YRh3B2 [P6/mmm, #191], S incorporated on the B sublattice, 1 out of 12
functional: r2SCAN-L
density of electronic states g(E) within roughly 0.4 eV on either side of the Fermi level: 0.362 states/eV per atom